Calculated properties

Sr2SiS4 (Pnma) by r²SCAN+rVV10 -> electrons per atom (filled shells, Si 3p) 2.2, electrons per atom (filled shells, S 3p) 5.1, band centre from the valence band top (filled shells, S 3p) -1.53 eV
K2MoO2(PO4) (Fmm2) by r²SCAN+U -> electron effective mass 8.20 m_e
Rb3EuSb2O6 (P-3m1, #164) by r²SCAN -> magnetic moment 0.50 μB/atom
TbRuB2 (Pnma, #62) by r²SCAN -> formation energy -0.65 eV/atom
Ba4GaSn (P-1) by r²SCAN -> electrons per atom (filled shells, Ba 5p) 6.0, band centre from the Fermi level (filled shells, Ba 5p) -14.44 eV, electrons per atom (filled shells, Ga 4s) 1.5, band centre from the Fermi level (filled shells, Ga 4s) -5.53 eV, electrons per atom (filled shells, Ga 4p) 3.1, band centre from the Fermi level (filled shells, Ga 4p) -1.06 eV
Rb2Cu2USe4 (C2/m, #12) by HSE06 -> computed least direct gap 1.73 eV
Ti5Zn6In (Immm, #71) by r²SCAN -> volume 15.8 Å³/atom
HfCu8Au3 (R3m, #160) by r²SCAN -> mean Bader basin volume (Hf) 13.1 Å³, mean Bader basin volume (Cu) 11.6 Å³, mean Bader basin volume (Au) 19.2 Å³
Cs2NpSe2Br2 (I4/mmm, #139) by r²SCAN+rVV10 -> volume 38.9 Å³/atom
KNaZrCl6 (P-31c, #163) by r²SCAN+rVV10 -> volume 29.0 Å³/atom
Ag14ZnIn (Amm2, #38) by r²SCAN -> plasma frequency 7.32 eV, rms Fermi velocity 11.3 ×10⁵ m/s, resistivity times mean free path 11.1 ×10⁻¹⁶ Ω m², lowest plasma frequency 7.03 eV, highest plasma frequency 7.55 eV, resistivity times mean free path along best axis 10.2 ×10⁻¹⁶ Ω m²
MgAuZn (P6_3/mmc, #194) by r²SCAN -> nearest neighbours (Au–Zn) 2.58 Å, nearest neighbours (Mg–Mg) 2.95 Å
NiTeS2 (R-3m, #166) by r²SCAN -> colour CIELAB (L*) 78, colour CIELAB (a*) 0.00, colour CIELAB (b*) 2, colour CIELAB (C*) 2
Zr2VN2 (C2/m) by HSE06 -> computed band gap 0.00 eV
NaCa2PuTe4 (P2/m) by r²SCAN+rVV10 -> formation energy -1.62 eV/atom
Zr5C3As2 (R-3m, #166) by r²SCAN -> absorption of a small sphere in water (400 to 700 nm) 13 μm²/μm³, absorption of a small sphere in water (700 to 1350 nm) 7.1 μm²/μm³
Na2In2SiS6 (Cc, #9) by r²SCAN -> electron effective mass 0.42 m_e
K2CaPuO6 (Fm-3m, #225) by r²SCAN shifted to the HSE06 gap -> direct absorption at 589 nm 0.00 per μm, efficiency of an ideal solar cell 0.5 μm thick by direct absorption 2.0 %
Yb2Cd(BO3)2 (C2/m, #12) by r²SCAN -> magnetic moment 0.00 μB/atom
ScZr2Ga (P4/mmm, #123) by r²SCAN -> plasma frequency 3.28 eV, rms Fermi velocity 2.95 ×10⁵ m/s, resistivity times mean free path 15.3 ×10⁻¹⁶ Ω m², lowest plasma frequency 3.21 eV, highest plasma frequency 3.31 eV, resistivity times mean free path along best axis 14.6 ×10⁻¹⁶ Ω m²
Na2BiPuO6 (R3, #146) by r²SCAN+U -> formation energy -2.00 eV/atom
Mg2FeIr5Si2 (P4/mbm, #127) by r²SCAN -> resistivity times mean free path along worst axis 55.0 ×10⁻¹⁶ Ω m², spin polarisation of current 34 %
La3Zn4Sn2 (C2/m, #12) by r²SCAN -> elastic constant (C44) 41.6 GPa, elastic constant (C55) 28.4 GPa, elastic constant (C66) 53.3 GPa, elastic constant (C15) -15.9 GPa, elastic constant (C25) 5.3 GPa, elastic constant (C35) -12.2 GPa
Ca3Au3Al (C2/m, #12) by r²SCAN -> absorption of a small sphere in water (400 to 700 nm) 34 μm²/μm³, absorption of a small sphere in water (700 to 1350 nm) 4.9 μm²/μm³
Mn2Rh9Zn (P4/mmm, #123) by r²SCAN -> volume 13.7 Å³/atom
La6SiAs2Se3 (C2/m, #12) by r²SCAN+rVV10 -> width of hyperbolic range 0.00 eV, mean interband ε2 from 800 to 2500 nm 2.3
RbLiTlBi (R3m, #160) by r²SCAN+rVV10 -> electrons per atom (filled shells, Rb 4p) 6.0, band centre from the valence band top (filled shells, Rb 4p) -12.62 eV, electrons per atom (filled shells, Tl 6s) 1.7, band centre from the valence band top (filled shells, Tl 6s) -6.10 eV, electrons per atom (filled shells, Tl 6p) 1.7, electrons per atom (filled shells, Bi 6s) 1.7
indium manganite (P-1, #2) by r²SCAN+U -> bulk over shear modulus 2.30, longitudinal sound speed 6.44 km/s, transverse sound speed 3.38 km/s, mean sound speed 3.78 km/s, Debye temperature 497 K, minimum lattice thermal conductivity 1.4 W/(m K)
Ag3Zn3Ga2 (C2/m, #12) by r²SCAN -> plasma frequency 7.64 eV, rms Fermi velocity 11.8 ×10⁵ m/s, resistivity times mean free path 10.3 ×10⁻¹⁶ Ω m², lowest plasma frequency 7.33 eV, highest plasma frequency 7.86 eV, resistivity times mean free path along best axis 9.65 ×10⁻¹⁶ Ω m²
Sc2ZrNbN4 (P2/m, #10) by r²SCAN -> unscreened plasma energy of free electrons 5.81 eV, least unscreened plasma energy over polarisations 4.90 eV, lowest plasmon 2.58 eV, width of clear window above plasmon 0.00 eV, plasmonic quality −ε1/ε2 at 633 nm 1.6, sunlight absorbed by an opaque piece 35 %
Ga6SnTe10 (C2, #5) by r²SCAN+rVV10 -> electrons per atom (filled shells, Ga 4s) 1.2, band centre from the valence band top (filled shells, Ga 4s) -7.12 eV, electrons per atom (filled shells, Ga 4p) 1.9, electrons per atom (filled shells, Sn 5s) 1.9, band centre from the valence band top (filled shells, Sn 5s) -5.78 eV, electrons per atom (filled shells, Sn 5p) 1.8
V11Cr (Cmmm, #65) by r²SCAN -> volume 13.2 Å³/atom